r2SCAN+U predicts that aluminum vanadium oxide (Al3VO6) in P-1 has a shear elastic modulus of 92 GPa and a Young's modulus (Y) of 239 GPa.

DFT (r2SCAN) predicts that a (0001)-oriented surface of lanthanum copper tin sulfide (La3CuSnS7) in P63 (remark: may be polar) has a specific surface energy of 0.73 J/m^2.